| Compound | Symmetry | Case | Theory | Result |
|---|---|---|---|---|
| CrPCl | - | sheet, +1% uniaxial strain in its plane, at right angles to a shortest lattice vector | HSEsol | net magnetization 0.7 μB per atom |
| 4H-zinc sulphide | - | +0.8% biaxial strain in the (0001) plane | Stillinger-Weber (force field) | strain-induced change in total energy 0.736 meV per atom; average in-plane stress (tensile positive) 0.739 GPa |
| Pb₂Zr₂Se₃Te₃ | Amm2, no. 38 | - | vdW-DF-cx | calculated band-gap energy 0.0 eV |
| TaNbSb₂ (tantalum niobium antimonide) | Imm2, no. 44 | - | LAK | V/N 22 Å^3/atom |